Calculated properties

The band of the C-C stretch of CH2 bonded to two C (mixed with the bend of CH bonded to two C and Ir; the 4th highest in wavenumber of 4 such; one mode per cell) at the reacting site after the step O-H* + Ir(EtCp)(cod) → O-Ir(cod)* + EtCpH (cod = 1,5-cyclooctadiene) on (101) surface of α-cristobalite SiO2 with 4.9 Q³ silanols/nm² (in-plane cell area of 1.6 nm²) was studied in r2SCAN+rVV10 (remark: the product may have lower forms), where its d_avg of the bonds involved in the stretching mode equals 1.522 angstrom, its axial component of the bond's Cartesian interatomic force constant equals 17.8 eV/Å² and its relative contribution of the named vibration to the band equals 38 %.
The band of the C-C stretch of CH3 bonded to C (mixed with the rock of CH3 bonded to C; the 2nd highest in wavenumber of 3 such; one mode per cell) at the reacting site after the step SiH3(NiPr2) → SiH3* + NiPr2* on clean Mo(110) surface (in-plane cell area of 1.1 nm²) was studied in DFT (PBEsol) (remark: the product may have lower forms), where its d_avg of the bonds involved in the stretching mode equals 1.523 angstrom.
The band of the antisymmetric C-H stretch of CH3 bonded to Ge (2 modes per cell) at the reacting site after the step GeH3CH3(g) → GeH2CH3* + H* (at the two atoms of one dimer (bare Si and bare Si)) on (2×1) reconstruction of clean Si(001) (in-plane cell area of 2.4 nm²) was studied in r2SCAN+rVV10 (remark: the product may have lower forms), where its d_avg of the bonds involved in the stretching mode equals 1.091 angstrom and its axial component of the bond's Cartesian interatomic force constant equals 30.8 eV/Å².
The band of the O-H stretch of hydrogen-bonded OH bonded to two Al (one mode per cell) at the reacting site after the step O-SiMe3* + Al2Me6 → O-Al2Me5* + SiMe4 (earlier: SiMe3(NMe2) binds at O-H and loses NMe2 as HNMe2) on hydroxylated α-Al2O3(0001) slab bearing 15.3 bridging OH per square nanometer of surface (in-plane cell area of 1.4 nm²) was studied in r2SCAN+rVV10 (remark: the product may have lower forms), where its d_avg of the bonds involved in the stretching mode equals 0.967 angstrom, its axial component of the bond's Cartesian interatomic force constant equals 44.8 eV/Å² and its d(H···C) equals 1.96 angstrom.
The band of the Ga-O stretch of OH bonded to Ga (mixed with the Sn-O stretch of O bonded to Ga, In and Sn; Ga-O stretch of O bonded to Ga, In and Sn; 2 modes per cell) at the reacting site after the step O-SnMe3* + H2O → O-SnMe2(OH)* + CH4 (earlier: SnMe4 binds at O-H and loses Me as CH4) on amorphous InGaZnO4 with 6.9 OH/nm² (in-plane cell area of 1.2 nm²) was studied in DFT (PBEsol) (remark: one small patch, and a learned potential made the glass; another conformer than in r2SCAN+rVV10; the product may have lower forms), where its d_avg of the bonds involved in the stretching mode equals 1.812 angstrom.
Within DFT (PBEsol), the band of the symmetric C-H stretch of CH3 bonded to C (2 modes per cell) at the reacting site after the step Ru(dmbd)(CO)3 → Ru(dmbd)(CO)2* + CO (dmbd = 2,3-dimethylbutadiene) on NH2/NH-terminated β-Si3N4(0001) (6.0 NH2 nm⁻², 6.0 NH nm⁻²) (in-plane cell area of 1.5 nm²) (remark: the product may have lower forms) is found to have a d_avg of the bonds involved in the stretching mode of 1.106 angstrom.
Within r2SCAN+rVV10, the band of the Hf-N stretch of N bonded to two C and Hf (mixed with the torsion of CH3 bonded to N; the lower in wavenumber of 2 such; one mode per cell) at the reacting site after the step Hf(NMe2)4 → Hf(NMe2)3* + NMe2* on p(2×2)-O on Ru(0001) at a quarter monolayer in hcp hollows (in-plane cell area of 1.0 nm²) (remark: the product may have lower forms) is found to have a d_avg of the bonds involved in the stretching mode of 2.064 angstrom, an axial component of the bond's Cartesian interatomic force constant of 14.2 eV/Å² and a relative contribution of the named vibration to the band of 34 %.
Within rev-vdW-DF2, the band of the Hf-N stretch of N bonded to two C and Hf (mixed with the rock of CH3 bonded to N; rock of CH3 bonded to C; one mode per cell) at the reacting site after the step N-H* + Hf(NEtMe)4 → N-Hf(NEtMe)3* + HNEtMe on AlN(10-10), with one NH2 on each top Al and one H on each top N (0.9 nm² cell) (remark: the product may have lower forms) is found to have a d_avg of the bonds involved in the stretching mode of 2.105 angstrom.